First-principles data

Cu [Fm-3m], brittle cleavage along a (100) sheet of Pd solutes occupying Cu lattice sites, Γ_Pd = 3.92 nm⁻² (1 per 4 primitive 2D cells), cell charge q = 0, cut between atomic planes spaced by 1.79 Å, post-cleavage state with Pd on the geometry-optimized surface / r²SCAN / work function (of the face with Pd): 4.72 eV
Rh [Fm-3m], cleavage along a (111) plane decorated with O interstitials, Γ_O = 4.0 nm⁻² (1 per 4 primitive 2D cells), cell charge q = 0, cut between atomic planes spaced by 2.19 Å, post-cleavage state with O on the geometry-optimized surface / r²SCAN (remark: r2SCAN probably overstates the clean faces' magnetism) / work function (of the face with O): 5.71 eV
W [Im-3m], (855) surface, unreconstructed, vicinal to (211) / RPBE on rescaled PBEsol geometries (remark: not checked against measurements) / work function: 4.08 eV; vs experiment: W (bcc, Im-3m): work function 4.5 eV
1/4 ML I on Pt(111) / RPBE (remark: the added element's arrangement is assumed) / work function: 4.46 eV
TiN(243) slab [Fm-3m], stepped surface vicinal to Ti-ended (111), unreconstructed, first excited edge termination in PBEsol at mid-range μ, 2-fold coordinated Ti as least-coordinated atom, stoichiometric edge / RPBE on rescaled PBEsol geometries (remark: not checked against measurements) / work function: 3.72 eV; vs experiment: TiN (Fm-3m): work function 3.74 eV